zinc-blende ZnSe [F-43m], Al on Zn's site next to Li on Zn's site
functional: r²SCAN
lowest energy found relative to the nearest pair (charge 0, 5.67 Å apart): 0.13 eV

zincblende GaP, nearest-neighbor S$_\text{P}$–Cd$_\text{Ga}$ pair
functional: r²SCAN
lowest energy found relative to the nearest pair (charge 0, 4.52 Å apart): 0.45 eV

cubic Y$_2$O$_3$ [Ia$\bar{3}$], nearest-neighbor Va$_\text{Y}$–Ge$_\text{Y}$ pair
functional: r²SCAN
lowest energy found relative to the nearest pair (charge -2, 5.31 Å apart): 0.65 eV
lowest energy found relative to the nearest pair (charge -2, 5.35 Å apart): 0.72 eV

monoclinic HfO$_2$ [P2$_1$/c], nearest-neighbor Sr$_\text{Hf}$–La$_\text{Hf}$ pair
functional: r²SCAN
lowest energy found relative to the nearest pair (charge -3, 4.54 Å apart): -0.05 eV

zinc-blende InP [F-43m], Se on P's site next to Se on P's site
functional: r²SCAN
lowest energy found relative to the nearest pair (charge +2, 5.91 Å apart): -0.08 eV

monoclinic ZrO$_2$, nearest-neighbor Y$_\text{Zr}$–F$_\text{O}$ pair
functional: r²SCAN
lowest energy found relative to the nearest pair (charge 0, 4.91 Å apart): 0.30 eV
lowest energy found relative to the nearest pair (charge 0, 5.02 Å apart): 0.30 eV

MgO [Fm-3m], N on O's site next to Sc on Mg's site
functional: r²SCAN
lowest energy found relative to the nearest pair (charge 0, 3.64 Å apart): 0.61 eV
lowest energy found relative to the nearest pair (charge 0, 4.7 Å apart): 0.66 eV

hexagonal La2O3 [P-3m1], N on O's site next to Y on La's site
functional: r²SCAN
lowest energy found relative to the nearest pair (charge -1, 4.79 Å apart): 0.01 eV
lowest energy found relative to the nearest pair (charge -1, 5.15 Å apart): -0.02 eV